Calculated properties

TiPdSb (F-43m) by DFT-r2SCAN -> volume-normalised absorption cross-section of a small spherical particle in water over 400–700 nm 8.5 μm²/μm³, volume-normalised absorption cross-section of a small spherical particle in water over 700–1350 nm 3.2 μm²/μm³
TaIrPd2 (Amm2) by DFT-r2SCAN -> volume-normalised absorption cross-section of a small spherical particle in water over 400–700 nm 7.3 μm²/μm³, volume-normalised absorption cross-section of a small spherical particle in water over 700–1350 nm 2.7 μm²/μm³
La4Pt2Cu5 (P2/m) by DFT-r2SCAN -> volume-normalised absorption cross-section of a small spherical particle in water over 400–700 nm 19 μm²/μm³, volume-normalised absorption cross-section of a small spherical particle in water over 700–1350 nm 6.2 μm²/μm³
Ba2PtIn3 (Cm) by DFT-r2SCAN -> volume-normalised absorption cross-section of a small spherical particle in water over 400–700 nm 19 μm²/μm³, volume-normalised absorption cross-section of a small spherical particle in water over 700–1350 nm 6.0 μm²/μm³
LaRhCuSn2 (P4/nmm) by DFT-r2SCAN -> volume-normalised absorption cross-section of a small spherical particle in water over 400–700 nm 22 μm²/μm³, volume-normalised absorption cross-section of a small spherical particle in water over 700–1350 nm 6.9 μm²/μm³
SrPt2GeSb (P21/m) by DFT-r2SCAN -> volume-normalised absorption cross-section of a small spherical particle in water over 400–700 nm 28 μm²/μm³, volume-normalised absorption cross-section of a small spherical particle in water over 700–1350 nm 5.9 μm²/μm³
MoNi2Ir (I-4m2) by DFT-r2SCAN -> volume-normalised absorption cross-section of a small spherical particle in water over 400–700 nm 6.1 μm²/μm³, volume-normalised absorption cross-section of a small spherical particle in water over 700–1350 nm 2.9 μm²/μm³
BaRh6B4 (P6/mmm) by DFT-r2SCAN -> volume-normalised absorption cross-section of a small spherical particle in water over 400–700 nm 20 μm²/μm³, volume-normalised absorption cross-section of a small spherical particle in water over 700–1350 nm 6.0 μm²/μm³
Ti2V2Rh (I4/mmm) by DFT-r2SCAN -> volume-normalised absorption cross-section of a small spherical particle in water over 400–700 nm 12 μm²/μm³, volume-normalised absorption cross-section of a small spherical particle in water over 700–1350 nm 3.8 μm²/μm³
MgAu3In (Cm) by DFT-r2SCAN -> volume-normalised absorption cross-section of a small spherical particle in water over 400–700 nm 13 μm²/μm³, volume-normalised absorption cross-section of a small spherical particle in water over 700–1350 nm 2.7 μm²/μm³
Pd2PtGa8 (C2/m) by DFT-r2SCAN -> volume-normalised absorption cross-section of a small spherical particle in water over 400–700 nm 12 μm²/μm³, volume-normalised absorption cross-section of a small spherical particle in water over 700–1350 nm 3.0 μm²/μm³
SrCa3Ni (Pm-3m) by DFT-r2SCAN -> volume-normalised absorption cross-section of a small spherical particle in water over 400–700 nm 46 μm²/μm³, volume-normalised absorption cross-section of a small spherical particle in water over 700–1350 nm 7.2 μm²/μm³
HfIr4Zn2Ga (P4/mmm) by DFT-r2SCAN -> volume-normalised absorption cross-section of a small spherical particle in water over 400–700 nm 11 μm²/μm³, volume-normalised absorption cross-section of a small spherical particle in water over 700–1350 nm 6.5 μm²/μm³
SrMgPdSn2 (I-4m2) by DFT-r2SCAN -> volume-normalised absorption cross-section of a small spherical particle in water over 400–700 nm 18 μm²/μm³, volume-normalised absorption cross-section of a small spherical particle in water over 700–1350 nm 10 μm²/μm³
Sr2Pd2Ga (Fdd2) by DFT-r2SCAN -> volume-normalised absorption cross-section of a small spherical particle in water over 400–700 nm 30 μm²/μm³, volume-normalised absorption cross-section of a small spherical particle in water over 700–1350 nm 5.6 μm²/μm³
Ca2CuAu6 (P-3m1) by DFT-r2SCAN -> volume-normalised absorption cross-section of a small spherical particle in water over 400–700 nm 27 μm²/μm³, volume-normalised absorption cross-section of a small spherical particle in water over 700–1350 nm 4.1 μm²/μm³